Computed values

Crystal & System & Theory & Remark & Hf 4f7/2 core-level binding energy (CLBE, from the surface's pre-adsorption vacuum level, aligned to one measured peak) [eV] \\
\hline
aminated (001) surface of monoclinic HfO$_2$ with 3.8 bridging NH$_2$ and 3.8 bridging OH groups per nm² & surface Hf atom (bonded to 5 O and N, and to F of the adsorbate; 1.2 Å below the adsorbate-free surface's top heavy atom) beside intact adsorbed MoF6, coverage 0.95 × 10¹⁴ cm⁻² & HSE06 ΔSCF on r2SCAN+rVV10 geometries & its lab check passed, but had no case like this; the surface is metastable, as it has a lower form; its calibration, in a metal, may not carry over; at best metastable, as a reacted form is lower; less sure for a transition metal in a compound & 20.66 \\